First-principles data

- β-silicon nitride, aluminum diffusing interstitially, triply positive: HSE06 (remark: this method missed its lab check) migration barrier along [0 0 1] 0.23 eV
- GdPt₄In (F-43m), (1 1 0) surface plane, terminated by a half-occupied layer of Pt over GdPt₂In: r²SCAN mean tensile surface stress (τ11 + τ22)/2 2.2 N/m
- monoclinic calcium gallate, Si_Ga defect, Wyckoff 4e, x = 0.29, y = 0.61, z = 0.62: HSE06 (+/0) charge transition level above the VBM 4.83 eV, (+/0) charge transition level below the CBM 0.05 eV
- ordered Mg₀.₇₅Cd₀.₂₅Te (P-43m), Vac_Te (q = 0) defect, in the tellurium-rich limit: r²SCAN+rVV10 formation energy E_f 3.50 eV
- barium tritelluride (BaTe₃) (P-42₁m), (1 0 0) surface plane, terminated by Te over BaTe: r²SCAN+rVV10 calculated energy gap at the surface 0.95 eV
- YAgSn (P6₃mc), Vac_Ag (q = 0) defect, in the silver-rich limit: r²SCAN formation energy E_f 0.81 eV
- protactinium dicarbide (PaC₂) (I4/mmm), (1 0 1) surface plane, terminated by a half-occupied layer of Pa over C: r²SCAN E_vac − EF 1.72 eV
- CuAlTeS (Cc), (1 1 -1) surface plane, terminated by S over Al, from the bulk band edges: HSE06 electron affinity χ 3.21 eV
- AgMnP₂S₆ (C2): r²SCAN+rVV10 strain ε of the layer when freed from the bulk 0.0 %, bulk interlayer spacing 6.50 Å, shortest distance between atoms in adjacent layers 3.70 Å
- Cu₂CdGeSe₂S₂ (C2), Sb_Ge defect, at the allowed chemical potentials that minimize its formation energy: r²SCAN with HSE06 band edges defect formation enthalpy with the Fermi energy at midgap 1.22 eV
- CaYCuTeSe₂ (Cmcm), N_Te defect, at the allowed chemical potentials that minimize its formation energy: r²SCAN+rVV10 with HSE06 band edges charge-state 0 formation energy (EF at the VB maximum) 3.43 eV, charge-state -1 formation energy (EF at the VB maximum) 3.68 eV
- KNaGdNbO₅ (P4/nmm), (1 0 0) surface plane, terminated by 2 O over KNaGdNbO, from the bulk band edges: r²SCAN electron affinity χ 0.26 eV
- Mo₀.₀₆₂In₀.₉₃₈P (F-43m), random-alloy phase: r²SCAN+rVV10 alloy mixing energy E_mix 30.3 meV/atom, enthalpic interaction parameter 1.033 eV per shared site, ρ 4.77 g/cm³, (V − V_Vegard)/V_Vegard 0.3 %
- Sn₅Te₆ (R-3m), (10-11) surface plane, terminated by Te over Te, Sn and Sn and, on the other side, terminated by Te over Te, Sn and Te: r²SCAN+rVV10 avg. surface energy γs 0.48 J m-2, mean surface stress (fxx + fyy)/2 (tension positive) 0.5 N/m
- PbTe₃ (P4/mmm), (1 1 1) surface plane, terminated by 2 Te over PbTe: r²SCAN+rVV10 E_vac − EF 4.35 eV
- Ba₃P₆O₆N₈ (P-3), N_O defect, host decomposition products as atomic reservoirs: r²SCAN with HSE06 band edges charge-state +1 formation energy (EF at the VB maximum) 2.29 eV, charge-state 0 formation energy (EF at the VB maximum) 2.62 eV, charge-state -1 formation energy (EF at the VB maximum) 4.03 eV